DFT results

crystal, symmetry, case, measured, functional, remark, ΔHf [eV per atom]
TiSiO₄, F4̄3m, -, -, optB88-vdW, doubtful: it includes the strain energy of another functional's geometry, -3.00
HfTa₂C₃, Cmcm, -, -, PET-OMat-S (machine-learned potential), -, -0.79
HfPdSiP, P4/nmm, -, -, DFT (LDA), doubtful: it includes the strain energy of another functional's geometry, -0.78
NaLaZr2O6, P4/mmm, -, -, DFT (PBEsol), -, -3.22
Ni₃Ag₃Sn₂, R3m, -, -, DFT (r2SCAN), doubtful: it includes the strain energy of another functional's geometry, 0.14
Al2TeSe, P-6m2, -, -, PET-OMAD-S+D3(BJ) (machine-learned potential), -, -0.37
NbW₃S₈, P6̄m2, -, -, DFT (LDA), -, -1.07
Ho9V4B, Cmcm, -, -, DFT (PBE), -, 0.16
EuCu₃Al₇, R3̄c, -, -, PBE+U, -, -0.23
MoN, P6₃mc, initially wurtzite, MoN (phase not stated): formation enthalpy = -17 kcal/mol, DFT (LDA), doubtful: it includes the strain energy of another functional's geometry, -0.53
Fe₂CoMn, P4/mmm, -, -, PET-OMat-S (machine-learned potential), -, 0.03
PtMoS₄, P6̄m2, -, -, DFT (r2SCAN), doubtful: it includes the strain energy of another functional's geometry, -0.34